First-principles data

1. monoclinic ZnCd₃As₄O₁₄ in #5: HISS+SOC (remark: doubtful: the cell and its end members may not have kept one structure) mixing energy relative to Zn₂As₂O₇ and Cd₂As₂O₇ in the C2/c structure 6.110 meV atom⁻¹
2. rhombohedral BaGa₂B₂O₇ in #155: PBEsol orientationally averaged electronic relative permittivity ε_r,∞ 2.731, isotropically averaged refractive index n(λ → ∞) 1.653, linear birefringence (e-ray index minus o-ray index) -0.043